Simulation summary

1. BaCaMgP2 (Cmc2_1): TASK theoretical smallest vertical gap minus fundamental gap at the TASK level 0.16 eV